* TlScSiSeS3 (P21): DFT-r2SCAN magnetic moment 0.00 μB per atom
* hexagonal Rh2PtGeBi2 (P6_3/mmc): r2SCAN+rVV10 magnetic moment 0.00 μB per atom
* rhombohedral La2FeAlO6 (R-3): r2SCAN+U magnetic moment 0.00 μB per atom
* monoclinic K3SiS3 (C2/m): DFT-HSE06 magnetic moment 0.00 μB per atom
* rhombohedral Cs2Sc5S6 (R-3m): r2SCAN+rVV10 magnetic moment 0.00 μB per atom
* trigonal Al3AsP2 (P31m): r2SCAN+rVV10 magnetic moment 0.00 μB per atom
* rhombohedral Ru4Ge3Si (R3): DFT-HSE06 magnetic moment 0.00 μB per atom
* monoclinic Sr6Gd12Al12O41 (Cm): DFT-r2SCAN (remark: the magnetic order is undecided) magnetic moment 0.00 μB per atom